{"formula": "Mn₂AuC", "sg": "P6₃/mmc", "xc": "r2SCAN", "heat of formation [eV/atom]": -0.1}
{"formula": "K₂RaAm₂O₇", "sg": "I4/mmm", "xc": "HSE06", "computed minimum direct band gap [eV]": 2.86}
{"formula": "ZrF₄", "sg": "I4₁/amd", "xc": "r2SCAN shifted to the HSE06 gap", "direct absorption onset at α = 1 μm⁻¹ [eV]": 8.35, "computed absorption onset relative to the band gap [eV]": 0.29, "direct absorption onset at α = 10 μm⁻¹ [eV]": 8.88, "direct absorption coefficient at 589 nm [per μm]": 0.00, "ideal solar cell efficiency for a 0.5 μm thick absorber with direct absorption only [%]": 0.0}
{"formula": "Na₂InCrO₄", "sg": "P2/m", "xc": "r2SCAN+U", "electron effective mass [m_0]": 0.42}
{"formula": "ScAlWO₆", "sg": "P-31c", "xc": "r2SCAN shifted to the HSE06 gap", "direct absorption onset at α = 1 μm⁻¹ [eV]": 4.43, "computed absorption onset relative to the band gap [eV]": 0.05, "direct absorption onset at α = 10 μm⁻¹ [eV]": 4.66, "direct absorption coefficient at 589 nm [per μm]": 0.00, "ideal solar cell efficiency for a 0.5 μm thick absorber with direct absorption only [%]": 0.0}
{"formula": "ZrTaMnRu", "sg": "P4mm", "xc": "r2SCAN", "real part of the dielectric function at 633 nm": 16, "imaginary permittivity ε″ at 633 nm": 28}
{"formula": "SrCo₅P₃", "sg": "Cmcm", "xc": "r2SCAN", "density of states at the Fermi level [per eV per atom]": 0.35}
{"formula": "CaY₂Ag₂", "sg": "P4/mbm", "xc": "r2SCAN", "interband imaginary permittivity ε″ at 0.5 eV": 86, "interband imaginary permittivity ε″ at 0.75 eV": 48, "interband imaginary permittivity ε″ at 1 eV": 36, "interband imaginary permittivity ε″ at 1.25 eV": 24, "interband imaginary permittivity ε″ at 1.5 eV": 16, "interband imaginary permittivity ε″ at 2 eV": 8.9}
{"formula": "CaLa₂O₄", "sg": "Fd-3m", "xc": "r2SCAN", "average net Bader charge per Ca atom [e]": 1.61, "average net Bader charge per La atom [e]": 2.07, "average net Bader charge per O atom [e]": -1.44}
{"formula": "Ag₃Cr(PO₄)₂", "sg": "C2/m", "xc": "r2SCAN+U", "average net Bader charge per Ag atom [e]": 0.70, "average net Bader charge per Cr atom [e]": 2.00, "average net Bader charge per P atom [e]": 3.87, "average net Bader charge per O atom [e]": -1.48}
{"formula": "La₃Mg₂Pd₄", "sg": "C2/m", "xc": "r2SCAN", "average volume of lanthanum atoms by Bader partitioning [Å³]": 24.4, "average volume of magnesium atoms by Bader partitioning [Å³]": 8.5, "average volume of palladium atoms by Bader partitioning [Å³]": 30.4}
{"formula": "Cu₂InAlSe₄", "sg": "I-42m", "xc": "r2SCAN + SOC", "spin-orbit split-off energy [eV]": 0.10, "spin-splitting energy ΔE (VB) [meV]": 0.00, "spin-splitting parameter α of the valence band [eV Å]": 0.14, "conduction-band spin splitting Δ_c [meV]": 0.00, "SOC-induced spin-splitting parameter α (conduction band) [eV Å]": 0.24}
{"formula": "LaPdSbO6", "sg": "P-31c", "xc": "r2SCAN", "zz component of the La electric-field-gradient tensor in its principal axis system [×10²¹ V/m²]": -12.6, "lanthanum electric field gradient (EFG) asymmetry parameter": 0.00, "absolute value of eQV_zz/h at the lanthanum nucleus [MHz]": 62.7, "La NQR frequency ν_NQR (highest line) [MHz]": 13.4, "zz component of the Sb electric-field-gradient tensor in its principal axis system [×10²¹ V/m²]": 4.82, "antimony electric field gradient (EFG) asymmetry parameter": 0.00}
{"formula": "Na₂Tl₂PtO₆", "sg": "C2/m", "xc": "r2SCAN", "computed energy gap [eV]": 1.4}
{"formula": "trigonal TbH₃", "xc": "r2SCAN", "real part of the dielectric function at 633 nm": 9.0, "imaginary permittivity ε″ at 633 nm": 0.46}
{"formula": "Y₅Sb₄P", "sg": "I4/mmm", "xc": "r2SCAN+rVV10", "C11 [GPa]": 123, "C12 [GPa]": 61.5, "C13 [GPa]": 20.3, "C33 [GPa]": 167, "C44 [GPa]": 30.6, "C66 [GPa]": 73.7}